crystal & symmetry & expt. & method & result \\
\hline
HfSn15O32 & Fmmm & - & r2SCANh & computed bandgap energy 3.00 eV \\
hexagonal perovskite Ba3MgSb2O9 (11-20) surface & - & - & r2SCAN+rVV10 & surface energy 1.25 J/m2 \\
cubic antiperovskite Ca3AsN & - & - & r2SCAN & formation energy from the elements -1.29 eV per atom \\
Ti2GeC MAX phase & P6_3/mmc & bulk modulus = 211 GPa (MAX phase) & r2SCAN & bulk modulus 166 GPa \\